Calculations on an interstitial chlorine atom (Cl_i) in bromellite (beryllium monoxide) with DD-RSH-CAM yield a distance from the Cl atom to its nearest neighbour, O (charge +3) of 1.54 Å.

Calculations on Co(CO)3(NO) adsorbate on a clean CoSi2(111) substrate ending in a Si/Co/Si trilayer (coverage 0.91 per nm², intact) with r2SCAN+rVV10 (remark: at best metastable, as a reacted form is lower in r2SCAN+rVV10) yield a largest change in Co-C bond length on adsorption of -0.028 Å.

With B3LYP-D4/C-PCM with no outer waters, we obtain for Ni(CH2N5)(H2O)5⁺ (aq) (octahedral, triplet, ligand bound by 1 ring N; ligand, in any protonation state: 5-aminotetrazolate) a highest harmonic wavenumber of 3827 cm-1.

With B2GP-PLYP-D3(BJ)//ωB97X-D3(BJ), we obtain for ZrClBr2⁺ formation from gas-phase ZrClBr3 (e⁻ + ZrClBr3 → ZrClBr2⁺ + Br + 2e⁻) (remark: not checked against measurements) a thermochemical threshold energy at 0 K of 11.99 eV.